PBEsol+DMFT gives a two-dimensional structure of VTeI [No. 11] (2-layer stack) a largest long-lived d-shell local moment in the paramagnetic state of 2.733 Bohr magnetons and an instantaneous d-shell moment (maximum over sites) of 3.022 Bohr magnetons.